When Be2Ti5O12 in P2/m, #10 is calculated with r²SCAN+U, the formation energy is -3.2 eV per atom.
We ran r2SCAN on Lu2YFe3Al3 in R-3m and found that its volume is 18 Å³ per atom.
When HoVRu5Ge2 in P4/mmm, #123 is calculated with PBE, the volume is 16 Å³ per atom.
We ran r2SCAN on Fe9Co4Si3 in Fm-3m, #225 and found that its density is 7.71 g/cm³ and its states at Fermi level is 0.49 per eV per atom.